First-principles data

RPBE predicts that monoclinic HfSnO$_4$ (010) [P2$_1$/m] (d$_{slab}$ = 5.2 Å) has an ionization potential of 5.70 eV.
r²SCAN predicts that chalcopyrite CdSnAs$_2$ (110) (d$_{slab}$ = 4.3 Å) has an ionization potential of 5.49 eV.